HfC (Fm-3m), Rh on Hf's site, rich limits set by the pure elements or spontaneous vacancies, ignoring other compounds; PBEsol on r2SCAN geometries (remark: not checked against measurements); defect formation energy of dissolved Rh, Hf-rich chemical potentials, bulk Rh reference 3.69 eV; defect formation energy of dissolved Rh, C-rich chemical potentials, bulk Rh reference 2.47 eV
tungsten (Pm-3n), lithium at an interstitial site; RPBE on r2SCAN geometries (remark: not checked against measurements); dissolution energy of Li, referenced to bulk Li 5.24 eV
ditungsten nitride (I41/amd), substitutional bismuth on the tungsten site; optB86b-vdW on r2SCAN geometries (remark: not checked against measurements; the host's order may not be its lowest); solution energy of Bi relative to bulk Bi and bulk W 3.85 eV
molybdenum disilicide (I4/mmm), substitutional potassium on the silicon site; RPBE on r2SCAN geometries (remark: not checked against measurements; may not be converged with the cell's size); solution energy of K relative to bulk K and bulk Si 6.71 eV
interstitially incorporated Ni in amorphous SrTiO3, charge state +3, EF at midgap, averaged over the lowest-energy site of each cell; r2SCAN+rVV10 on r2SCAN geometries (remark: not checked against measurements; a learned potential made the glass); dissolution energy relative to bulk Ni 1.33 eV; insertion energy relative to an isolated Ni atom -3.52 eV
purple plague (Fm-3m), substitutional gallium on the aluminum site, chemical potentials bounded by the elemental phases or spontaneous vacancy formation, competing compounds not considered; PBEsol on r2SCAN geometries (remark: not checked against measurements); defect formation energy of dissolved Ga, Au-rich chemical potentials, bulk Ga reference -0.35 eV; defect formation energy of dissolved Ga, Al-rich chemical potentials, bulk Ga reference 0.33 eV
Os (P63/mmc), interstitial C, most stable site, C next to 6 Os, C taken from CH4 with release of H2; r2SCAN (remark: this method missed its lab check on heats of solution); solution energy without ZPE correction 4.53 eV; E_sol (with ZPE) 3.98 eV
nickel disilicide (Fm-3m), substitutional lithium on the nickel site; r2SCAN (remark: not checked against measurements); solution energy of Li relative to bulk Li and bulk Ni 2.78 eV
vanadium carbide (Fm-3m), oxygen at an interstitial site, lowest-energy site, O kicks out C and occupies its site, O coordinated by 6 V and 1 C, host C displaced off-lattice, O referenced to H2O with H2 as by-product; r2SCAN (remark: not checked against measurements; run without spin, though r2SCAN would give the crystal moments); solution energy without ZPE correction 2.72 eV; E_sol (with ZPE) 2.48 eV
AlNTi2 (P63/mmc), substitutional tin on the aluminum site; r2SCAN (remark: not checked against measurements); solution energy of Sn relative to bulk Sn and bulk Al 0.04 eV
tantalum hemicarbide (P-3m1), substitutional niobium on the tantalum site; PBEsol on r2SCAN geometries (remark: not checked against measurements); solution energy of Nb relative to bulk Nb and bulk Ta 0.17 eV
ditungsten carbide (P-31m), rhodium at an interstitial site; optB86b-vdW on r2SCAN geometries (remark: not checked against measurements); dissolution energy of Rh, referenced to bulk Rh 3.83 eV
AlOs (Pm-3m), substitutional hafnium on the osmium site, chemical potentials bounded by the elemental phases or spontaneous vacancy formation, competing compounds not considered; optB86b-vdW on r2SCAN geometries (remark: not checked against measurements); defect formation energy of dissolved Hf, Os-rich chemical potentials, bulk Hf reference 0.05 eV; defect formation energy of dissolved Hf, Al-rich chemical potentials, bulk Hf reference -0.68 eV
zirconium disilicide (Cmcm), substitutional scandium on the silicon site, most favorable crystallographically distinct site; PBEsol on r2SCAN geometries (remark: not checked against measurements); solution energy of Sc relative to bulk Sc and bulk Si 0.89 eV
N5Ta4 (I4/m), substitutional osmium on the nitrogen site, most favorable crystallographically distinct site, rich conditions limited only by the pure elements or spontaneous vacancies, no other intermetallics or compounds included; PBEsol on r2SCAN geometries (remark: not checked against measurements); defect formation energy of dissolved Os, Ta-rich chemical potentials, bulk Os reference 3.10 eV; defect formation energy of dissolved Os, N-rich chemical potentials, bulk Os reference 5.37 eV
interstitially incorporated Na in amorphous Ni50Ta50, relaxation started from the biggest holes in the network, averaged over sites; r2SCAN (remark: not checked against measurements; a learned potential made the glass); dissolution energy relative to bulk Na 3.26 eV; solution energy at the transition state of the lowest-barrier hop (bulk Na reference) 5.03 eV
interstitially incorporated Mo in amorphous Zn2SiO4, charge state 0, averaged over the lowest-energy site in each cell; PBEsol on r2SCAN geometries (remark: not checked against measurements; a learned potential made the glass; charge or spin leaves the guest in some cells; an electronic state is unsure; this method may prefer other sites); dissolution energy relative to bulk Mo 2.66 eV
an extra Rh atom in hydrogenated amorphous silicon carbonitride (SiCN:H) with 21% H, charge +2, Fermi level at mid-gap, mean over cells' lowest sites; HSE06 on r2SCAN geometries (remark: not checked against measurements; the glass is a bond-switching model; the guest binds to a flaw of the glass in some cells; the glass settled further in some cells; charge or spin leaves the guest in some cells; an electronic state is unsure); insertion energy relative to an isolated Rh atom -2.31 eV
WSi2 (I4/mmm), Bi on Si's site, rich limits set by the pure elements or spontaneous vacancies, ignoring other compounds; r2SCAN (remark: not checked against measurements; may not be converged with the cell's size); defect formation energy of dissolved Bi, W-rich chemical potentials, bulk Bi reference 4.24 eV; defect formation energy of dissolved Bi, Si-rich chemical potentials, bulk Bi reference 4.71 eV
amorphous HfAl2O5, one Ne atom, at one cell's lowest site, centred 2.23 Å from the nearest atom of the undisturbed glass, closest contact Ne to O 2.37 Å; PBE0-D3(BJ) on r2SCAN+rVV10 geometries (remark: not checked against measurements; a learned potential made the glass); E_sol (vs. free gas, < 0 if bound) 0.76 eV
trinickel aluminide (Pm-3m), one P atom captured by the Ni monovacancy, P coordination: 8 Ni + 4 Al, incl. E_f of the Ni vacancy, μ_P from P2(g), μ_Ni from elemental Ni; r2SCAN+rVV10 on rescaled r2SCAN geometries (remark: not checked against measurements; run without spin, though r2SCAN would give the crystal moments); solution energy without ZPE correction -2.26 eV; heat of solution with the ZPE correction calculated in r2SCAN -2.24 eV
RhAl (Pm-3m), K on Al's site; PBEsol on r2SCAN geometries (remark: not checked against measurements); solution energy of K relative to bulk K and bulk Al 5.44 eV
AlCTi2 (P63/mmc), substitutional cadmium on the titanium site; PBEsol on r2SCAN geometries (remark: not checked against measurements); solution energy of Cd relative to bulk Cd and bulk Ti 3.62 eV
an extra Y atom in amorphous LaAlO3, charge +3, Fermi level at mid-gap, mean over cells' lowest sites; DD-PBE0 on r2SCAN geometries (remark: not checked against measurements; a learned potential made the glass); insertion energy relative to an isolated Y atom -8.77 eV